Crystal	Case	Functional	Remark	Core-level Al 2p3/2 binding-energy shift (relative to the substrate's own line) [eV]
bare α-Al2O3(0001)	surface Al atom (bonded to 6 O, and to Si of the adsorbate; 1.2 Å below the adsorbate-free surface's top heavy atom) beside reacted SiBr4 (split into Br3Si (on Al and O) and Br (on Al)), coverage 0.73 per nm²	PBEsol ΔSCF on r2SCAN+rVV10 geometries	its lab check passed, but had no case like this; other products may be lower	0.46
bare, unpassivated (110) RuAl	surface Al atom (bonded to 6 Ru and 2 Al, and to O of the adsorbate; level with the adsorbate-free surface's top heavy atom) beside reacted SOCl2 (split into OS (on Al and Ru) and 2 × Cl (on Al and Ru)), coverage 1.00 × 10¹⁴ cm⁻²	RPBE ΔSCF on r2SCAN+rVV10 geometries	its lab check passed, but had no case like this; other products may be lower	0.63